Computed values

[DFT (LDA)] monoclinic HfTaWMo (Pm): formation energy per atom = 0.00 eV atom⁻¹
[DFT (r2SCAN)] orthorhombic Nb8Ga (Fmmm): formation energy per atom = -0.06 eV atom⁻¹
[hybrid DFT (HSE06)] tetragonal TaCoRh2 (P4/mmm): formation energy per atom = -0.44 eV atom⁻¹
[DFT (r2SCAN)] tetragonal ordered MgMnSn0.25Si0.5Ge0.25 (I4mm): formation energy per atom = -0.20 eV atom⁻¹
[DFT (r2SCAN)] Ag2HgHfSTe3 (Cm): formation energy per atom = -0.44 eV atom⁻¹
[hybrid DFT (HSE06)] monoclinic Ti2MoC (C2/m): formation energy per atom = -0.46 eV atom⁻¹
[DFT-PBEsol] monoclinic BaPbCdO2Br2 (Cm): formation energy per atom = -1.66 eV atom⁻¹
[DFT (r2SCAN)] orthorhombic LaCuS2 (Pmma): formation energy per atom = -1.56 eV atom⁻¹
[hybrid DFT (HSE06)] monoclinic Lu2Sc4Bi3Te3 (C2/m): formation energy per atom = -1.08 eV atom⁻¹
[SevenNet-0 (machine-learned potential)] tetragonal ordered Sr0.75Ca0.25H2 (I4/mmm): formation energy per atom = -0.60 eV atom⁻¹
[DFT (LDA)] rhombohedral ordered GaP0.25As0.5Sb0.25 (R3m): formation energy per atom = -0.27 eV atom⁻¹
[DFT (r2SCAN)] trigonal In5AlP4As2 (P3m1): formation energy per atom = -0.41 eV atom⁻¹